Q: What does LDA give for orthorhombic Pb₄SnSeTe₂S₂ (Imm2) (remark: doubtful: it includes the strain energy of another functional's geometry)?
A: The enthalpy of mixing ΔH_mix from the Imm2 end members Pb₄SnSeTe₄ and Pb₄SnSeS₄ is 41.10 meV/atom.